| Formula | Symmetry | Method | Result |
|---|---|---|---|
| FeAlW2O8 | P-1 | r2SCAN+U | Fe-projected spin moment magnitude from a calculation with spin-orbit coupling 3.87 μ_B; W-projected spin moment magnitude from a calculation with spin-orbit coupling 0.37 μ_B |
| cubic HfMnRhIr | #216 | r²SCAN | Mn-projected spin moment magnitude from a calculation with spin-orbit coupling 4.08 μ_B; Rh-projected spin moment magnitude from a calculation with spin-orbit coupling 0.55 μ_B; Ir-projected spin moment magnitude from a calculation with spin-orbit coupling 0.38 μ_B; spin contribution to the total magnetic moment with SOC 4.98 μB per formula unit |
| rhombohedral NiPtO3 | #148 | r2SCAN+U | Ni-projected spin moment magnitude from a calculation with spin-orbit coupling 1.66 μ_B |
| TlPuI4 | C2/m | r2SCAN+rVV10 | Pu-projected spin moment magnitude from a calculation with spin-orbit coupling 4.75 μ_B |
| monoclinic AmTa2O7 | #12 | r²SCAN | Am-projected spin moment magnitude from a calculation with spin-orbit coupling 4.62 μ_B; spin contribution to the total magnetic moment with SOC 4.83 μB per formula unit |
| monoclinic Tl2HgPuSe4 | #10 | r2SCAN+rVV10 | Pu-projected spin moment magnitude from a calculation with spin-orbit coupling 4.12 μ_B |
| Co2PuCl8 | P-1 | r2SCAN+U+rVV10 | Co-projected spin moment magnitude from a calculation with spin-orbit coupling 2.67 μ_B; Pu-projected spin moment magnitude from a calculation with spin-orbit coupling 3.71 μ_B; spin contribution to the total magnetic moment with SOC 3.85 μB per formula unit |
| monoclinic Ni2Pt4Cu3 | #12 | r²SCAN | Ni-projected spin moment magnitude from a calculation with spin-orbit coupling 0.94 μ_B; Pt-projected spin moment magnitude from a calculation with spin-orbit coupling 0.21 μ_B; spin contribution to the total magnetic moment with SOC 2.57 μB per formula unit |
| tetragonal MoPt6Zn | #123 | r²SCAN | Mo-projected spin moment magnitude from a calculation with spin-orbit coupling 0.52 μ_B |
| monoclinic Pu (plutonium) | #11 | r²SCAN | Pu-projected spin moment magnitude from a calculation with spin-orbit coupling 4.61 μ_B |
| Hf3CoIrCuAl3 | P-6 | r²SCAN | Co-projected spin moment magnitude from a calculation with spin-orbit coupling 0.91 μ_B; Ir-projected spin moment magnitude from a calculation with spin-orbit coupling 0.19 μ_B; spin contribution to the total magnetic moment with SOC 0.37 μB per formula unit |
| tetragonal MgMn2Au4Al | #123 | r²SCAN | Mn-projected spin moment magnitude from a calculation with spin-orbit coupling 4.17 μ_B |